Simulation summary

Q: What does DFT (PBEsol) give for orthorhombic LaYW2N6 [Amm2, no. 38] (remark: doubtful)?
A: The hole mass (harmonic mean over directions) is 1.333 m_e.

Task: estimate the r2SCAN+D3(BJ) result for monoclinic SbBiTeSe2 [Cm, no. 8].
Answer: hole mass (harmonic mean over directions) 0.191 m_e